Simulation summary

HSE06 on r2SCAN geometries run on amorphous In-Ga-Zn-O (In:Ga:Zn = 1:1:4), H atom (neighbours Zn at 1.64 Å (which has 3 O), Zn at 1.78 Å (4 O); nearest O at 2.73 and 2.73 Å) at an O vacancy holding one H (charge 0; as H on metal; the missing O was bonded to 1 Ga and 2 Zn; nearest metals Ga at 1.8 Å, Zn at 1.9 Å, Zn at 2.1 Å, Zn at 3.2 Å and Zn at 3.2 Å) (remark: not checked against measurements; a learned potential made the glass; this form is never the stable one in HSE06) finished: isotropic ¹H hyperfine coupling = 70.7 MHz, principal ¹H hyperfine value (smallest in size) = 66.6 MHz, principal ¹H hyperfine value (middle in size) = 67.4 MHz, principal ¹H hyperfine value (largest in size) = 78.0 MHz
r2SCAN run on amorphous gallium-zinc oxide (5:1 Ga:Zn), H atom (neighbours Ga at 1.71 Å (which has 3 O), Ga at 1.78 Å (4 O); nearest O at 2.44 and 2.48 Å) at an O vacancy holding one H (charge 0; as H on metal; the missing O was bonded to 3 Ga; nearest metals Ga at 1.6 Å, Ga at 1.8 Å, Ga at 2.0 Å, Ga at 3.5 Å and Ga at 3.5 Å) (remark: not checked against measurements; a learned potential made the glass; the structure isn't a minimum in HSE06; this form is never the stable one in HSE06) finished: isotropic ¹H hyperfine coupling = 273 MHz, principal ¹H hyperfine value (smallest in size) = 267 MHz, principal ¹H hyperfine value (middle in size) = 271 MHz, principal ¹H hyperfine value (largest in size) = 282 MHz
r2SCAN run on amorphous In-Ga-Zn-O (In:Ga:Zn = 2:1:1), H atom (neighbours Zn at 1.73 Å (which has 4 O); nearest O at 2.36 and 2.38 Å) with the most spin in its sphere at interstitial H (charge 0; as H on metal; nearest metals Zn at 1.7 Å, In at 2.5 Å, Ga at 2.6 Å, In at 2.7 Å and In at 2.7 Å) (remark: a learned potential made the glass; this form is never the stable one in HSE06) finished: isotropic ¹H hyperfine coupling = 836 MHz, principal ¹H hyperfine value (smallest in size) = 834 MHz, principal ¹H hyperfine value (middle in size) = 836 MHz, principal ¹H hyperfine value (largest in size) = 837 MHz
HSE06 on r2SCAN geometries run on amorphous In-Ga-Zn-O (In:Ga:Zn = 1:2:1), H atom (neighbours Ga at 1.58 Å (which has 3 O); nearest O at 2.45 and 2.64 Å) at an O vacancy holding one H (charge 0; as H on metal; the missing O was bonded to 2 Ga and 1 Zn; nearest metals Ga at 1.6 Å, Zn at 2.1 Å, Ga at 2.3 Å, Ga at 3.1 Å and Zn at 3.1 Å) (remark: not checked against measurements; a learned potential made the glass; this form is never the stable one in HSE06) finished: isotropic ¹H hyperfine coupling = 31.4 MHz, principal ¹H hyperfine value (smallest in size) = 27.9 MHz, principal ¹H hyperfine value (middle in size) = 29.2 MHz, principal ¹H hyperfine value (largest in size) = 37.0 MHz
HSE06 on r2SCAN geometries run on amorphous gallium-zinc oxide (1:1 Ga:Zn), H atom (neighbours Zn at 1.79 Å (which has 4 O), Zn at 1.90 Å (3 O), Zn at 2.21 Å (4 O); nearest O at 2.42 and 2.47 Å) with the most spin in its sphere at interstitial H (charge 0; as H on metal; nearest metals Zn at 1.8 Å, Zn at 1.9 Å, Zn at 2.2 Å, Zn at 2.6 Å and Zn at 2.8 Å) (remark: a learned potential made the glass; the structure isn't a minimum in HSE06; this form is never the stable one in HSE06) finished: isotropic ¹H hyperfine coupling = 858 MHz, principal ¹H hyperfine value (smallest in size) = 855 MHz, principal ¹H hyperfine value (middle in size) = 857 MHz, principal ¹H hyperfine value (largest in size) = 861 MHz
HSE06 on r2SCAN geometries run on amorphous InGaZnO4 (cooled at 270 K/ps), H atom (neighbours Zn at 1.74 Å (which has 3 O), In at 1.91 Å (5 O); nearest O at 2.85 and 2.86 Å) at an O vacancy holding one H (charge 0; as H on metal; the missing O was bonded to 2 In and 2 Zn; nearest metals Zn at 1.9 Å, In at 2.0 Å, In at 2.5 Å, Zn at 2.8 Å and In at 3.5 Å) (remark: not checked against measurements; a learned potential made the glass; this form is never the stable one in HSE06) finished: isotropic ¹H hyperfine coupling = 23.4 MHz, principal ¹H hyperfine value (smallest in size) = 21.2 MHz, principal ¹H hyperfine value (middle in size) = 21.6 MHz, principal ¹H hyperfine value (largest in size) = 27.4 MHz
r2SCAN run on amorphous In-Ga-Zn oxide (In:Ga:Zn = 2:1:2), H that isn't a hydroxyl's at an O vacancy holding one H (charge 0; with one electron trapped on metals) (remark: not checked against measurements; a learned potential made the glass; such forms are almost never the stable ones; most sites may ionize in a larger cell) finished: isotropic ¹H hyperfine coupling (mean over 5 sites) = 60 MHz, isotropic ¹H hyperfine coupling (lowest of 5 sites) = -3 MHz, isotropic ¹H hyperfine coupling (highest of 5 sites) = 114 MHz, scatter (1σ) of the isotropic ¹H hyperfine coupling (over 5 sites) = 49 MHz
LAK on r2SCAN geometries run on amorphous In-Ga-Zn oxide (In:Ga:Zn = 1:4:1), H atom (neighbours Zn at 1.67 Å (which has 3 O), Zn at 2.05 Å (4 O), In at 2.15 Å (5 O); nearest O at 2.60 and 2.61 Å) at an O vacancy holding one H (charge 0; as H on metal; the missing O was bonded to 1 In, 1 Ga and 2 Zn; nearest metals Zn at 1.7 Å, Zn at 1.9 Å, Ga at 2.2 Å, In at 2.4 Å and Ga at 3.5 Å) (remark: not checked against measurements; a learned potential made the glass; this form is never the stable one in HSE06) finished: isotropic ¹H hyperfine coupling = 2.1 MHz, principal ¹H hyperfine value (smallest in size) = 0.9 MHz, principal ¹H hyperfine value (middle in size) = 1.4 MHz, principal ¹H hyperfine value (largest in size) = 3.9 MHz
LAK on r2SCAN geometries run on amorphous gallium-zinc oxide (1:2 Ga:Zn), H atom (neighbours Ga at 1.66 Å (which has 4 O), Zn at 1.78 Å (3 O); nearest O at 2.56 and 2.65 Å) at an O vacancy holding one H (charge 0; as H on metal; the missing O was bonded to 2 Ga and 1 Zn; nearest metals Zn at 1.9 Å, Ga at 2.0 Å, Ga at 2.0 Å, Zn at 2.5 Å and Ga at 3.3 Å) (remark: not checked against measurements; a learned potential made the glass; it may ionize in a larger cell; this form is never the stable one in HSE06) finished: isotropic ¹H hyperfine coupling = 52.5 MHz, principal ¹H hyperfine value (smallest in size) = 44.3 MHz, principal ¹H hyperfine value (middle in size) = 47.3 MHz, principal ¹H hyperfine value (largest in size) = 65.8 MHz
r2SCAN run on amorphous In-Ga-Zn-O (In:Ga:Zn = 3:2:1), H atom (neighbours Zn at 1.74 Å (which has 3 O), Ga at 1.76 Å (4 O); nearest O at 2.54 and 2.63 Å) at an O vacancy holding one H (charge 0; as H on metal; the missing O was bonded to 1 In, 1 Ga and 1 Zn; nearest metals Ga at 1.9 Å, In at 2.0 Å, Zn at 2.3 Å, In at 2.8 Å and Ga at 3.0 Å) (remark: not checked against measurements; a learned potential made the glass; it may ionize in a larger cell; this form is never the stable one in HSE06) finished: isotropic ¹H hyperfine coupling = 47.4 MHz, principal ¹H hyperfine value (smallest in size) = 42.2 MHz, principal ¹H hyperfine value (middle in size) = 43.3 MHz, principal ¹H hyperfine value (largest in size) = 56.6 MHz
LAK on r2SCAN geometries run on amorphous indium-gallium oxide (1:5 In:Ga), H atom (no metal; nearest O at 2.12 and 2.59 Å) with the most spin in its sphere at interstitial H (charge 0; as unbonded H; nearest metals Ga at 2.2 Å, Ga at 2.9 Å, Ga at 3.0 Å, Ga at 3.1 Å and Ga at 3.1 Å) (remark: a learned potential made the glass; this form is never the stable one in HSE06) finished: isotropic ¹H hyperfine coupling = 1237 MHz, principal ¹H hyperfine value (smallest in size) = 1232 MHz, principal ¹H hyperfine value (middle in size) = 1236 MHz, principal ¹H hyperfine value (largest in size) = 1243 MHz
LAK on r2SCAN geometries run on amorphous In-Ga-Zn-O (In:Ga:Zn = 1:1:2), H atom (neighbours Zn at 1.69 Å (which has 3 O), Zn at 1.75 Å (4 O); nearest O at 2.53 and 2.77 Å) at an O vacancy holding two H (charge +1; as two H on metals; the missing O was bonded to 1 In and 3 Zn; nearest metals Zn at 1.8 Å, Zn at 2.1 Å, In at 2.1 Å, Zn at 2.6 Å and Zn at 3.5 Å) (remark: a learned potential made the glass; this form is never the stable one in HSE06) finished: isotropic ¹H hyperfine coupling = 350 MHz, principal ¹H hyperfine value (smallest in size) = 349 MHz, principal ¹H hyperfine value (middle in size) = 349 MHz, principal ¹H hyperfine value (largest in size) = 354 MHz
HSE06 on r2SCAN geometries run on amorphous In-Ga-Zn-O (In:Ga:Zn = 1:3:2), H atom (neighbours Ga at 1.58 Å (which has 4 O), Zn at 2.09 Å (4 O); nearest O at 2.66 and 2.70 Å) at an O vacancy holding one H (charge 0; as H on metal; the missing O was bonded to 1 Ga and 3 Zn; nearest metals Zn at 1.4 Å, Ga at 1.8 Å, Ga at 3.2 Å, Zn at 3.4 Å and Ga at 3.6 Å) (remark: not checked against measurements; a learned potential made the glass; this form is never the stable one in HSE06) finished: isotropic ¹H hyperfine coupling = 1.4 MHz, principal ¹H hyperfine value (smallest in size) = 0.4 MHz, principal ¹H hyperfine value (middle in size) = 0.5 MHz, principal ¹H hyperfine value (largest in size) = 3.1 MHz
r2SCAN run on amorphous gallium-zinc oxide (2:1 Ga:Zn), H atom (neighbours Ga at 1.62 Å (which has 3 O), Ga at 1.75 Å (4 O); nearest O at 2.53 and 2.58 Å) at an O vacancy holding one H (charge 0; as H on metal; the missing O was bonded to 2 Ga and 1 Zn; nearest metals Ga at 1.6 Å, Ga at 1.8 Å, Zn at 2.1 Å, Ga at 3.2 Å and Ga at 3.3 Å) (remark: not checked against measurements; a learned potential made the glass; this form is never the stable one in HSE06) finished: isotropic ¹H hyperfine coupling = 1.3 MHz, principal ¹H hyperfine value (smallest in size) = 0.4 MHz, principal ¹H hyperfine value (middle in size) = 0.8 MHz, principal ¹H hyperfine value (largest in size) = 2.8 MHz
LAK on r2SCAN geometries run on amorphous indium-zinc oxide (1:2 In:Zn), H atom (neighbours Zn at 1.64 Å (which has 3 O), Zn at 1.73 Å (3 O); nearest O at 2.65 and 2.77 Å) at an O vacancy holding one H (charge 0; as H on metal; the missing O was bonded to 1 In and 3 Zn; nearest metals Zn at 2.0 Å, Zn at 2.2 Å, Zn at 2.3 Å, In at 2.4 Å and Zn at 2.7 Å) (remark: not checked against measurements; a learned potential made the glass; it may ionize in a larger cell; this form is never the stable one in HSE06) finished: isotropic ¹H hyperfine coupling = 27.4 MHz, principal ¹H hyperfine value (smallest in size) = 23.9 MHz, principal ¹H hyperfine value (middle in size) = 24.3 MHz, principal ¹H hyperfine value (largest in size) = 33.8 MHz
HSE06 on r2SCAN geometries run on amorphous gallium-zinc oxide (1:5 Ga:Zn), H atom (neighbours Zn at 1.71 Å (which has 3 O), Zn at 1.72 Å (3 O); nearest O at 2.60 and 2.62 Å) at an O vacancy holding one H (charge 0; as H on metal; the missing O was bonded to 1 Ga and 3 Zn; nearest metals Ga at 1.7 Å, Zn at 2.0 Å, Zn at 2.0 Å, Zn at 2.2 Å and Zn at 3.1 Å) (remark: not checked against measurements; a learned potential made the glass; this form is never the stable one in HSE06) finished: isotropic ¹H hyperfine coupling = 76.2 MHz, principal ¹H hyperfine value (smallest in size) = 72.5 MHz, principal ¹H hyperfine value (middle in size) = 72.7 MHz, principal ¹H hyperfine value (largest in size) = 83.4 MHz